Simulation summary

## ordered In₀.₁₂₅Al₀.₈₇₅N in Cm, Li_Al, an ordered alloy, on the 2a site with 4 N neighbours at a mean 1.91 Å
r2SCAN with HSE06 band edges + a polaron self-interaction correction results
remark: a lower state may be missing
zero-phonon line for electron capture in charge state -1: 2.58 eV
lattice relaxation energy for electron capture by the -1 charge state: 0.70 eV
average phonon energy ⟨ħω⟩ for electron trapping at a defect of charge -1: 75 meV
lower bound on the Huang–Rhys factor S for electron capture in charge state -1: 9.3
classical barrier height E_b for radiationless electron capture at defect charge -1: 1.27 eV
full width at half maximum of the emission band at 300 K for electron capture at charge -1: 0.57 eV

## ordered ZnSe₀.₂₅S₀.₇₅ in P4̄3m, Moᵢ, an ordered alloy
r2SCAN with HSE06 band edges results
remark: a lower state may be missing
ZPL position for hole capture by a center of charge +1: 1.58 eV
lattice relaxation energy for hole capture by the +1 charge state: 0.31 eV
mean phonon energy E_ph for capture of a hole by the +1 charge state: 27 meV
HR factor S, lower limit (h⁺ capture, charge state +1): 11.5
classical hole capture barrier from the configuration coordinate diagram (initial charge +1): 1.27 eV
photoluminescence linewidth at 300 K for recombination of a valence-band hole with the defect in charge state +1: 0.31 eV

## ordered In₀.₅Al₀.₅P in P4̄m2, Au_In
DD-RSH-CAM results
ZPL position for hole capture by a center of charge -2: 1.30 eV
lattice relaxation energy for hole capture by the -2 charge state: 0.17 eV
mean phonon energy E_ph for capture of a hole by the -2 charge state: 37 meV
HR factor S, lower limit (h⁺ capture, charge state -2): 4.6
classical hole capture barrier from the configuration coordinate diagram (initial charge -2): 1.90 eV
peak emission energy E_em for hole capture at charge -2 (if radiative): 1.13 eV